SOGGA run on orthorhombic Ag2InF5 (Cmcm, No. 63) (remark: doubtful: it includes the strain energy of another functional's geometry) finished: ΔH_f = -1.63 eV per atom
GW (G0W0 from r²SCAN) run on rhombohedral NaLiGeTeO6 (R3, No. 146) finished: calculated lowest direct band-gap energy E_dir = 6.479 eV
PET-OMat-S (machine-learned potential) run on monoclinic MoPt2S4Te2 (C2/m, No. 12) (remark: without LO-TO splitting) finished: highest phonon wavenumber at q = 0 (without LO–TO splitting) = 320 cm⁻¹
DD-r²SCANH run on monoclinic C13H11Br2N2Sb (Cm, No. 8), under biaxial strain of +2% in the (001) plane finished: calculated bandgap energy = 4.25 eV
v2-sregTM run on trigonal Co3AgAl4 (P3m1, No. 156), lattice fixed to that of Co3CuAl4 finished: magnetization M = 0.52 μB/atom
HSE run on Pb2TiBiSe6 (R-3), -1% biaxial strain in the (0001) plane finished: calculated bandgap energy = 0.00 eV
MACE-MPA-0+D3(BJ) (machine-learned potential) run on trigonal RbTlHg2Sb2 (P-3m1, No. 164), lattice fixed to that of CsTlHg2Sb2 finished: Hill-averaged shear modulus G_H = 10.13 GPa, Hill-averaged Young's modulus = 26.36 GPa, elastic modulus C11 = 52.26 GPa, elastic modulus C12 = 27.61 GPa, elastic modulus C13 = 19.03 GPa, elastic modulus C33 = 16.47 GPa
HSE06+D3 run on hexagonal ordered GaTe0.5Se0.5 (P-6m2, No. 187), ordered P-6m2 structure with 33% unlike-atom pairs finished: volume = 27.9 A^3/atom
r²SCAN run on tetragonal La2RhIn4Si2 (I4/mmm, No. 139) finished: calculated bandgap energy = 0.00 eV
HSE run on Ni2AlIn (Pmma), +2.4% shear strain between [010] and [100] finished: calculated bandgap energy = 0.00 eV
GGA-PBEsol run on orthorhombic Au2ScInS4 (P2221, No. 17) (remark: doubtful: it relaxed to a cell whose proportions differ from the given one's by over 8%) finished: orientationally averaged effective hole mass (harmonic average) = 0.930 m_e
HSE06+D3 run on triclinic C4H10N4S2 (P-1, No. 2), pressurized to 4 GPa finished: a = 5.452 Å, b-axis length = 6.861 Å, c lattice constant = 9.716 Å, theoretical density = 1.772 g/cm³, avg. NN distance r_NN = 1.134 Å, average distance from the S site to its first coordination shell = 1.682 Å